1. wurtzite aluminum nitride, Na replacing Al, charge -1, spin 1/2, about Cs symmetry, nucleus: N with 3 Al at 1.80 to 1.82 Å and 1 Na at 2.17 Å, 3.61 Å from the atom with the most spin, mean of 2 alike: hybrid DFT (HSE06) smallest-magnitude principal value of the ¹⁴N hyperfine tensor -0.43 MHz, ¹⁴N principal hyperfine coupling constant (middle by magnitude) -0.45 MHz, A(¹⁴N) principal value (largest in magnitude) 3.36 MHz, core contribution to A$_{iso}$(¹⁴N) -1.18 MHz
2. alpha-gallium(III) nitride, Fe replacing Ga next to S replacing N, charge +1, spin 5/2, about C3v symmetry, nucleus: N with 1 Fe at 1.93 Å and 3 Ga at 1.94 to 1.96 Å, 1.93 Å from the atom with the most spin, mean of 3 alike: hybrid DFT (HSE06) smallest-magnitude principal value of the ¹⁴N hyperfine tensor 3.03 MHz, ¹⁴N principal hyperfine coupling constant (middle by magnitude) 3.26 MHz, A(¹⁴N) principal value (largest in magnitude) 5.81 MHz, core contribution to A$_{iso}$(¹⁴N) -1.75 MHz
3. Si2N2O (Cmc21), N on O's site next to N on O's site, charge -1, spin 1/2, about Cs symmetry, nucleus: N with 3 Si at 1.72 to 1.73 Å, 2.76 Å from the atom with the most spin, mean of 2 alike: hybrid DFT (HSE06) (remark: this charge is never the stable one) smallest-magnitude principal value of the ¹⁴N hyperfine tensor -0.05 MHz, ¹⁴N principal hyperfine coupling constant (middle by magnitude) -0.18 MHz, A(¹⁴N) principal value (largest in magnitude) 4.98 MHz, core contribution to A$_{iso}$(¹⁴N) -1.52 MHz
4. beta-silicon nitride, Si antisite on the N site next to Ti replacing Si, charge +2, spin 3/2, on the N site with 3 Si at a mean 1.74 Å, about Cs symmetry, nucleus: N with 3 Si at 1.72 to 1.76 Å, 3.34 Å from the atom with the most spin, mean of 2 alike: hybrid DFT (HSE06) (remark: the ground state is unsure) smallest-magnitude principal value of the ¹⁴N hyperfine tensor 4.46 MHz, ¹⁴N principal hyperfine coupling constant (middle by magnitude) 4.57 MHz, A(¹⁴N) principal value (largest in magnitude) 6.26 MHz, core contribution to A$_{iso}$(¹⁴N) -0.42 MHz